crystal & space group & system & functional & remark & result \\
\hline
transition state in the aqueous cleavage of the Nb-N bond of NbO(OH)2-NHNbO(OH)2 (a cluster model of the oxidised surface of a nitride of Nb) by OH⁻ & - & 3 further explicit waters, etchant at 1 mol/L, hydrolysis; at this point: Nb-N breaks & B3LYP-D4/C-PCM & - & interatomic distance r(Nb-N) for the bond to the departing group 3.165 angstrom; magnitude of the unstable-mode frequency 112 cm-1 \\
V_N defect in the interface region of Al$_{2}$O$_{3}$ on Al$_{0.25}$Ga$_{0.75}$N(0001) & - & 0.9 Å into Al$_{0.25}$Ga$_{0.75}$N from interface 2, N-polarity (000$\bar{1}$) face of Al$_{0.25}$Ga$_{0.75}$N touching Al$_{2}$O$_{3}$, 1 bonds to Al and 3 to Ga & DFT-r2SCAN & one site in one model; a metastable level in HSE06; the defect moves or rebonds away from this site; includes a wider rearrangement of the stack; not converged with the cell's size; the same calculation in HSE06 missed its lab check & ε(+3/+2) − E$_{VBM}$, Al$_{0.25}$Ga$_{0.75}$N 0.73 eV \\
amorphous In-Zn oxide (In:Zn = 1:5) & - & Zn atom (neighbours O at 1.87, 1.92, 1.99 and 2.43 Å; nearest metal Zn at 2.60 Å; 2.4 Å from the defect) at interstitial H (charge +1; as a hydroxyl; nearest metals Zn at 2.4 Å, Zn at 2.4 Å, Zn at 2.5 Å, In at 2.7 Å and Zn at 2.7 Å) & DFT-r2SCAN & such values missed their lab check; a learned potential made the glass & ⁶⁷Zn quadrupole coupling constant (C_Q) 44.6 MHz; EFG asymmetry parameter η 0.30 \\
Co_Hf in free-standing monolayer 1T-HfSe$_{2}$ & - & - & dielectric-dependent range-separated hybrid r²SCAN & depends on the cell's size; such values missed their lab check & trap level E$_{t}$ − E$_{v}$ (-/0) 0.37 eV; trap depth E$_{c}$ − E$_{t}$ (-/0) 1.69 eV; Fermi-level position of the 0/-1 charge-state transition, with the vacuum level as zero -6.12 eV \\
hexagonal BN & - & C-Si pair (C$_{\mathrm{B}}$–Si$_{\mathrm{B}}$), at the measured lattice, charge +1, spin 1/2, about C1 symmetry, nucleus: B with 3 N at 1.43 to 1.46 Å, 2.64 Å from the atom with the most spin & DFT-HSE06 & - & e²qQ/h for ¹¹B 3.67 MHz; EFG asymmetry parameter η 0.12; net unpaired spin inside the atomic Voronoi polyhedron 0.006 electrons; local p-channel spin population (PAW-sphere projection) 0.003 electrons \\
a-InGaZnO (In:Ga:Zn = 3:2:1) & - & O atom (bonded to 3 In and 1 Ga; to 3 In without the defect; 3.94 Å from the defect) at an O vacancy (charge +2; the missing O was bonded to 1 In and 2 Ga; nearest metals In at 2.3 Å, Ga at 2.3 Å, Ga at 2.4 Å, In at 2.9 Å and In at 3.4 Å) & HSE06 on r²SCAN geometries & such values missed their lab check; a learned potential made the glass; includes a lasting rearrangement of the glass & ¹⁷O C_Q -2.07 MHz \\
hafnon (HfSiO$_{4}$) & - & F-Ti pair (F$_{\mathrm{O}}$–Ti$_{\mathrm{Hf}}$), charge-state-specific ground-state geometry & DFT-r2SCAN & the supercell may bias an open shell's anisotropy; not checked against measurements & lowest principal value of the force dipole tensor at defect charge q = -1, Fermi level at the top of the valence band (positive when it dilates the crystal) 4.9 eV; middle principal elastic dipole moment at charge -1, Fermi level at VBM (sign convention: positive expands the crystal) 6.9 eV; largest principal value of the elastic dipole tensor in charge state -1 with the Fermi level at the VBM (positive for lattice expansion) 11.9 eV \\
gaseous BCl2(OEt) & - & name: dichloro(ethoxy)borane & G0W0@ωB97X-D3(BJ)//ωB97X-D3(BJ) & - & ionisation energy of occupied level 13, counted from the highest, degenerate levels grouped 18.4 eV \\
RhCl(CO)$_{2}$(a) → Rh(CO)$_{2}$(a) + Cl(a) on the Rh(211) surface with a preadsorbed silicon density of 3.7 atoms/nm² & - & slab area 1.07 × 10⁻¹⁴ cm² per cell & optB88-vdW//rev-vdW-DF2 & the same calculation in rev-vdW-DF2 missed its lab check on clean surfaces' barriers; no saddle, as the path falls straight to the products & maximum energy along the proposed reaction path, relative to the gas-phase reactant -4.35 eV \\
reaction 3 MoO2Cl2(g) + 4 (CH3)2NNH2(g) → MoN(s) + 2 MoOCl3(g) + 4 HCN(g) + 4 CO(g) + 14 H2(g) + 3/2 N2(g) & - & - & rev-vdW-DF2 & this method missed its lab check, putting depositions too far uphill & reaction energy without zero-point or thermal corrections 13.18 eV; reaction free energy at 200 °C with each gas at 1 bar -2.40 eV; reaction free energy at 300 °C with each gas at 1 bar -4.92 eV; reaction free energy at 400 °C with each gas at 1 bar -7.49 eV \\
amorphous Si2N2O with 1.7 NH2, 3.4 OH and 3.4 NH per nm² & - & etch step (*N)(*O)2Si(NH2) + H2O(g) → (*O)2Si(NH2)(OH) + *NH (H2O breaking the Si-N back bond), at the Si that starts bonded to O at 1.63, O at 1.64, N at 1.71 and N at 1.72 Å, whose 1.72 Å bond breaks, 1.18 nm² cell & HSE06-D3(BJ)//r²SCAN+rVV10 & its edge-sharing tetrahedra may be unusually reactive; one patch of a glass that a learned potential made; one site of one small amorphous model; the surface is metastable, as it has a lower form & theoretical HOMO–LUMO gap of the thin slab with the reaction products adsorbed, including surface states 4.80 eV \\
HfSSe(Se-Hf-S)/SnS$_{2}$ on sliding AbC AbC → AbC BcA, HfSSe on top and its atoms listed from the bottom & - & anion positions in capital letters, lowest plane first, strained to remove the lattice mismatch & DFT (LDA) & not checked against measurements & in-plane lattice constant 3.619 angstrom; change in the potential step ΔV = V(vacuum above) − V(vacuum below) 49.2 mV; switchable 2D polarisation (half the magnitude of the change in vertical dipole per unit area) 0.218 pC/m; interlayer slip barrier from AbC AbC stacking 31.46 meV per unit cell; area-normalised sliding barrier from the AbC AbC stacking 2.774 meV/Å^2; barrier to interlayer sliding from the AbC BcA stacking order 7.80 meV per unit cell \\
a-In-Zn-O (cation ratio In:Zn = 1:3) & - & O atom (of a hydroxyl; neighbours Zn at 2.06 Å (which has 4 O), Zn at 2.07 Å (4 O), In at 2.18 Å (6 O); H at 0.979 Å; 0.98 Å from the defect) at interstitial H (charge +1; as a hydroxyl; nearest metals Zn at 2.3 Å, Zn at 2.5 Å, Zn at 2.5 Å, Zn at 2.5 Å and In at 2.6 Å) & HSE06 on r²SCAN geometries & such values missed their lab check; a learned potential made the glass & ¹⁷O C_Q -5.67 MHz; EFG asymmetry parameter η 0.55 \\
P on Si's site with added H near the interface of HfO2 on Si(001) & - & 0.4 Å into the Si from interface 1, the upper (001) face of Si against HfO2 & DFT-HSE06 & one site in one model; not checked against measurements & detachment energy of hydrogen as a free atom, with the charge state staying at 0 3.03 eV \\
slab model of the orthorhombic Pbcn ZrO$_{2}$ (100) surface (free-standing, 6 cation layers) & - & hkl for a 5.0 × 5.6 × 5.2 Å cell, ε$_{biax}$ = +3%, bare & r²SCAN+rVV10 & not checked against measurements; the Pbcn crystal isn't quite a minimum; it may have no barrier to the lower form; only metastable & ΔE above the lowest-energy configuration found for the same film 12 meV per cation \\
HfZrO4 & Pc & Mg on Hf's site next to interstitial H, polar orthorhombic phase, Hf and Zr in alternate (001) planes, charge 0, spin 1/2, about C1 symmetry, nucleus: O with 2 Hf at 2.02 to 2.22 Å and 1 Zr at 2.17 Å, 2.59 Å from the atom with the most spin & DD-PBE0 on HSE06 geometries & this charge is never the stable one & isotropic ¹⁷O HFCC -13.5 MHz; uniaxial hyperfine constant b of the oxygen-17 nucleus (A∥ = a + 2b) -13.6 MHz; eQV_zz/h at the ¹⁷O nucleus 1.84 MHz; net unpaired spin inside the atomic Voronoi polyhedron 0.078 electrons \\
a-In-Zn-O (cation ratio In:Zn = 1:1) & - & O atom (neighbours Zn at 1.93 Å (which has 4 O), Zn at 1.97 Å (3 O), In at 2.21 Å (5 O), In at 2.49 Å (5 O); 2.77 Å from the defect) at an O vacancy with one H 2.2 Å away (charge -1; as H on metal; the missing O was bonded to 2 In and 1 Zn; the metals nearest to the vacant site are In at 1.6 Å, In at 1.8 Å, Zn at 2.3 Å, In at 3.2 Å and In at 3.3 Å) & r²SCAN ΔSCF & not checked against measurements; a learned potential made the glass; the structure isn't a minimum in HSE06; it may ionize in a larger cell; metals trap two of the electrons, and in HSE06 such forms are almost never as stable as charge +1; without the cell's charged background, about 0.2 eV higher per unit of positive charge & ΔBE(O 1s) relative to the O mean in the defect-free film 0.07 eV \\
cubic BAs & #216 & Ge-on-B substitution, μ$_{tot}$(q = +1) = 0 μB, μ$_{tot}$(q = 0) = 1 μB & DFT-HSE06 & - & trap level E$_{t}$ − E$_{v}$ (0/+) 1.80 eV; trap depth E$_{c}$ − E$_{t}$ (0/+) 0.02 eV \\
alpha-MoO$_{3}$ & #62 & Cu interstitial & r²SCAN+rVV10 with HSE06 band edges & a lower state may be missing; such peaks were too low in GaN & PL peak position for radiative hole capture by the +1 charge state 1.01 eV \\
a-InGaZnO (In:Ga:Zn = 1:1:2) & - & O atom (of a hydroxyl; neighbours Ga at 1.85 Å (which has 4 O), Zn at 1.97 Å (4 O); H at 0.996 Å; 1.0 Å from the defect) at interstitial H (charge -1; as a hydroxyl; nearest metals Ga at 2.3 Å, Zn at 2.5 Å, Ga at 2.5 Å, Ga at 2.8 Å and Zn at 3.0 Å) & LAK ΔSCF on r²SCAN geometries & a learned potential made the glass; metals trap two of the electrons, and in HSE06 such forms are almost never as stable as charge +1; includes a lasting rearrangement of the glass; without the cell's charged background, about 0.2 eV higher per unit of positive charge & ΔBE(O 1s) relative to the O mean in the defect-free film 1.25 eV \\
α-cristobalite SiO2(101) with 4.9 single silanols per nm² & - & band of the bend of OH bonded to Si (mixed with the Si-O stretch of O bonded to Hf and Si; one mode per cell) at the reacting site after the step O-Hf(OMe)3* → O-HfH(OMe)2* + H2C=O (earlier: Hf(OMe)4 monomer binds at O-H and loses OMe as MeOH), 1.6 nm² cell & rev-vdW-DF2 & such values missed their lab check in r2SCAN+rVV10; the product may have lower forms & harmonic frequency 1006 cm-1 \\
bare Si(111), with adatoms and rest atoms (2×2) & - & reacted acetic acid (inserted into a surface Si-Si bond), adsorbate coverage of 0.65 per nm² & r²SCAN on r²SCAN+rVV10 geometries & the real surface's full reconstruction is left out; other products may be lower & vacuum level (VL) shift due to the adsorbate, referenced to the adsorbate-free surface 0.05 eV \\
OsAl & Pm-3m & free-standing 0.43 nm thick (111) film, 5 atomic layers, both faces Al-terminated & RPBE on rescaled r²SCAN geometries & functionals differ widely on its moments & maximum atomic magnetic moment 0.00 μB \\
4H-SiC(0001) with one H per top Si atom, after an uptake of 6.1 HF nm⁻² & - & periodic surface cell, 0.98 nm² in area & r²SCAN+rVV10 & a rebuilt layer, which a real surface needn't reach; from a provisional projection; on the hexagonally stacked one of this polytype's two terraces & mean pre-modification ICOHP of the unbroken back bonds to C for a lifted surface Si atom that binds 2 added F -7.02 eV; post-modification average ICOHP of the intact back-bonds to C from a raised surface Si coordinated to 2 added F -7.24 eV \\